Calculated properties

HSE06 gives Sn₂PtCaO₆ (space group Cmmm) a computed band gap of 0.88 eV.
r2SCAN+rVV10 predicts that CaO2 (space group Pa-3) has a computed band gap of 4.07 eV.
DD-r2SCANH with spin-orbit coupling predicts that MoWS₈ (space group P1) has a computed band gap of 1.89 eV.
HSE06 predicts that AlYTeO₆ (space group P3̄1c) has a computed band gap of 5.64 eV.
HSE06 predicts that TlReO4 (space group I41/a) has a computed band gap of 3.75 eV.
HSE06 gives Ag₂SiSeS₂ (space group Cmc2₁) a computed band gap of 2.16 eV.
DD-r2SCANH with spin-orbit coupling gives Ba3Al2TiO4(BO3)2F2 (space group Amm2) a computed band gap of 6.48 eV.
HSE06 predicts that SmLu3Al2O9 (space group P21/c) (remark: 4f levels left out) has a computed band gap of 5.78 eV.